{"formula": "molybdenum (Mo)", "sg": "Im3̄m, No. 229", "xc": "DFT (PBEsol)", "electronic density of states near the Fermi level (within about 0.2 eV) [states/eV per atom]": 0.631, "average Fermi velocity [10⁵ m/s]": 7.838}
{"formula": "VZr₃N", "sg": "Cmcm, No. 63", "xc": "DFT (PBE)", "electronic density of states near the Fermi level (within about 0.2 eV) [states/eV per atom]": 0.845, "near-E_F spin polarization [%]": 5.97, "maximum site-projected spin moment [μ_B]": 1.736}
{"formula": "SnNi", "sg": "Pnma, No. 62", "xc": "DFT (LDA)", "electronic density of states near the Fermi level (within about 0.2 eV) [states/eV per atom]": 0.285}
{"formula": "ordered Ga₂Se₀.₅Te₂.₅", "sg": "Cm, No. 8", "case": "in the unit cell of Sb₄SeTe₅", "xc": "vdW-DF-C09", "remark": "doubtful", "electronic density of states near the Fermi level (within about 0.2 eV) [states/eV per atom]": 0.426}